Simulation summary

hydrogen-terminated AlN(000-1) surface, neutral In atom on Al's site, θ_H = 0.75 ML, cell area 1.00 nm²
functional: r²SCAN+rVV10
Bader atomic charge of In in layer 2: 1.57 e
Bader charge of the In atom in the fourth atomic layer: 1.56 e
q_Bader(In), sixth atomic layer: 1.55 e